Computed values

* La6MnTe2 (P-62m): r2SCAN with spin–orbit coupling anisotropy constant K 0.041 MJ/m³, magnetic anisotropy energy (MAE) 0.074 meV per magnetic atom
* GdSF (P4/nmm): r2SCAN with spin–orbit coupling anisotropy constant K 0.034 MJ/m³, magnetic anisotropy energy (MAE) 0.011 meV per magnetic atom
* NiIr (P4/nmm): r2SCAN with spin–orbit coupling anisotropy constant K 2.75 MJ/m³, magnetic anisotropy energy (MAE) 0.43 meV per magnetic atom
* Fe2Sn(PO4)3 (R-3c): r2SCAN with spin–orbit coupling anisotropy constant K -0.048 MJ/m³, magnetic anisotropy energy (MAE) -0.034 meV per magnetic atom
* LaScNi17 (R3m): r2SCAN with spin–orbit coupling anisotropy constant K 0.51 MJ/m³, magnetic anisotropy energy (MAE) 0.044 meV per magnetic atom, anisotropy field Ba 2.8 T, magnetic hardness parameter √(K/(μ₀M_s²)) 1.77, upper limit of the energy product 40 kJ/m³
* CrMnPt6 (P4/mmm): r2SCAN with spin–orbit coupling anisotropy constant K 0.89 MJ/m³, magnetic anisotropy energy (MAE) 0.33 meV per magnetic atom
* TiNiPt6 (P4/mmm): r2SCAN with spin–orbit coupling anisotropy constant K -0.79 MJ/m³, magnetic anisotropy energy (MAE) -0.58 meV per magnetic atom
* V2Fe3Si (P63/mmc): r2SCAN with spin–orbit coupling anisotropy constant K -0.16 MJ/m³, magnetic anisotropy energy (MAE) -0.015 meV per magnetic atom